{"compound": "Pt₃Co", "space_group": "P4/mmm, No. 123", "method": "LDA", "remark": "doubtful: it includes the strain energy of another functional's geometry", "formation energy from the elements [eV atom⁻¹]": -0.01}
{"compound": "W₄NbSi₁₀", "space_group": "I4/mmm, No. 139", "system": "As substituting for Si (site 3 of 5), doped with 10% arsenic", "method": "LAK", "electronic density of states near the Fermi level (within about 0.4 eV) [states/eV per atom]": 0.199}
{"compound": "Zn₄Cd₃O₇", "space_group": "R3m, No. 160", "system": "neutral vacancy on the Zn sublattice (site 3 of 4), supercell of 42 atoms", "method": "r2SCAN+rVV10", "net μ_spin per cell [Bohr magnetons]": 1.952, "largest atomic spin magnetic moment [Bohr magnetons]": 0.339}
{"compound": "RuLaNAs", "space_group": "P4/nmm, No. 129", "system": "neutral La interstitial, vs. pure elements, 32 atoms/cell", "method": "r²SCAN", "E_form [eV]": 3.07}
{"compound": "Sn₂Zr₂S₇Se", "space_group": "Pm, No. 6", "system": "neutral Zr interstitial, supercell of 24 atoms", "method": "r2SCAN+D3(BJ)", "max. displacement of host atoms [Å]": 0.354}
{"compound": "Al₈Cu₃Ni₃Ir₂", "space_group": "P4mm, No. 99", "system": "Ag substituting for Cu (next to 8 Al, 1 Cu and 5 Ir), substitution level 1/6", "method": "r²SCAN", "electronic density of states near the Fermi level (within about 0.4 eV) [states/eV per atom]": 0.331}
{"compound": "PdPtCo2Ge2", "space_group": "P4mm", "method": "HISS", "electronic density of states near the Fermi level (within about 0.4 eV) [states/eV per atom]": 0.220, "near-EF spin polarization [%]": -9.77, "largest atomic spin magnetic moment [Bohr magnetons]": 1.594}
{"compound": "BiSrNa", "system": "(10-10) film, ≈7-Å-thick layer, indices in the ordered crystal's lattice basis", "method": "HSE", "calculated minimum direct energy gap [eV]": 0.556}
{"compound": "ZrHfN", "space_group": "P3m1, No. 156", "method": "r²SCAN", "formation energy from the elements [eV atom⁻¹]": -1.36}
{"compound": "BaAgSi", "space_group": "P213", "system": "Sr substituting for Ba, 1 in 8", "method": "GGA-PBEsol", "electronic density of states near the Fermi level (within about 0.4 eV) [states/eV per atom]": 0.506}
{"compound": "Ga₂Ca₂O₅", "space_group": "Ima2, No. 46", "system": "Cd substituting for Ca, substitution level 1/8", "method": "HSE", "calculated max. energy gap near EF [eV]": 3.800, "calculated occupied-unoccupied gap [eV]": 3.800}
{"compound": "Sc₄Y", "space_group": "I4/mmm, No. 139", "method": "LDA", "remark": "doubtful: it includes the strain energy of another functional's geometry", "formation energy from the elements [eV atom⁻¹]": 0.10}